GaTi₃₆O₁₈ (P3m1) / r2SCAN (remark: the magnetic order is undecided) / magnetic moment per atom: 0.00 μB/atom
KGe₂SiP₃ (Pmc2₁) / r2SCAN / theoretical bandgap: 1.81 eV
Ca16YCu31O64 (P-1) / r2SCAN+U / volume: 11.1 Å^3/atom
W₄B₃ (C2/m) / r2SCAN / formation energy from the elements: -0.23 eV per atom
ZrGa₂Ge (Amm2), (117) facet / r2SCAN / surface energy: 1.28 J m-2
GaTi₄Se₈Cl₃ (P3m1) / r2SCAN+rVV10 / formation energy from the elements: -1.28 eV per atom
VSi₂O₆ (C2), element: O / r2SCAN+U / O vacancy formation energy E_vac at the surface: 4.75 eV
LiC2 (P6/mmm), (0001) surface / r2SCAN (remark: perhaps lowered by a distortion) / surface energy: 0.38 J m-2
MgZnAl₂GeTe₃ (Pmc2₁) / HSE06 with spin-orbit coupling where it matters, averaged at 300 K, over all directions / direction-averaged hole mass from HSE06: 0.74 m_0
NaNi₁₇CuIn₃₆Sn₅ (P1), (010) facet / r2SCAN (remark: on the NiIn4 side of (010), C next to Ni, O to In and Ni) / ΔE‡_diss(CO₂*, r²SCAN): 0.50 eV / E_ads(dissociated CO₂, adjacent fragments, r2SCAN): -0.27 eV / r²SCAN transition state energy for dissociative chemisorption of CO₂: 0.41 eV
Sb₄Se₃ (R3̄m) / r2SCAN+D4 / bulk modulus K: 33 GPa
BeAl₂GeAs₄ (I4̄2m), (102) facet / r2SCAN / surface energy: 0.88 J m-2
Mg₂Ta₂Mo₃N₈ (Cmc2₁) / PBEsol / theoretical bandgap: 0.21 eV
RbCu₂PaS₄ (C2/m) / HSE06 / formation energy from the elements: -1.31 eV per atom
La₂ThSiTe₃ (P2₁2₁2₁), (110) facet / r2SCAN / molecular H₂ adsorption energy (DFT, r2SCAN): -0.12 eV
orthorhombic MgB₁₂C₂, interstitial H atom / the study of a defect (r2SCAN+rVV10, against HSE06's band edges) / defect formation energy (DFE) with EF at the center of the band gap, under defect-favoring growth conditions: 2.41 eV / formation energy of H_i⁺ at the VBM: 0.94 eV